First-principles data

Q: What does rev-vdW-DF2 give for the band of the antisymmetric C-H stretch of CH3 bonded to Si (2 modes per cell) at the reacting site before the step SiH2CH3* → SiH* + CH4(g) (at two bonded surface atoms (Si-SiH2CH3 and Si-H)) on Si(110) slab with H atoms on the remaining surface sites (1.3 nm² cell) (remark: not checked against measurements)?
A: The infrared band strength per cell for out-of-plane polarisation is 1.4 km/mol.

Q: What does HSE06-D3(BJ) give for the band of the Si-O stretch of OH bonded to Si (mixed with the motion of the slab's own bonds; 3 modes per cell) at the reacting site after the step O-H* + SiMe3(NMe2) → O-SiMe3* + HNMe2 on OH-terminated α-cristobalite SiO<sub>2</sub>(101) with 4.9 single Si-OH groups per nm² (1.6 nm² cell) (remark: not checked against measurements; the product may have lower forms)?
A: The infrared band strength per cell for out-of-plane polarisation is 67 km/mol.

Q: What does r²SCAN+rVV10 give for the band of the skeletal bend at C bonded to three C and Hf (mixed with the skeletal bend at CH bonded to two C and Hf; the lower in wavenumber of 2 such; 4 modes per cell) at the reacting site after the step N-H* + Hf(MeCp)2Me(OMe) → N-Hf(MeCp)2(OMe)* + CH4 on β-Si3N4(0001) with 6.0 NH2 and 6.0 NH per nm² (1.5 nm² cell) (remark: not checked against measurements; the product may have lower forms; less sure, as it couples to atoms that were held)?
A: The infrared band strength per cell for out-of-plane polarisation is 2.6 km/mol.

Q: What does rev-vdW-DF2 give for the band of the bend of OH bonded to two Hf and Mo (the higher in wavenumber of 2 such; one mode per cell) at the reacting site before the step O-H* + O-MoO2Cl* → (O)2MoO2* + HCl (earlier: MoO2Cl2 binds at O-H and loses Cl as HCl) on hydroxylated monoclinic HfO<sub>2</sub>(001) slab carrying 7.6 bridging OH groups per square nanometer (1.1 nm² cell) (remark: not checked against measurements)?
A: The infrared band strength per cell for out-of-plane polarisation is 27 km/mol.

Task: estimate the r²SCAN+rVV10 result for the band of the Si-H stretch of SiH2 bonded to N and O (the higher in wavenumber of 2 such; one mode per cell) at the reacting site before the step O-SiH2(NEt2)* + H2O → O-SiH2(OH)* + HNEt2 (earlier: SiH2(NEt2)2 binds at O-H and loses NEt2 as HNEt2) on InGaZnO<sub>4</sub> (amorphous, surface OH: 6.9 nm⁻²) (1.2 nm² cell) (remark: not checked against measurements; one small patch, and a learned potential made the glass).
Answer: infrared band strength per cell for out-of-plane polarisation 0.9 km/mol